{"compound": "Zn at the Σ5 (001) twist grain boundary in fcc Cu", "system": "one solute atom per 0.64 nm²", "method": "RPBE", "remark": "only its sign in r2SCAN was checked against measurements", "Rice-Wang change in work of separation per solute atom, solute at its most stable site on either fracture surface (negative if embrittling) [eV]": -0.11}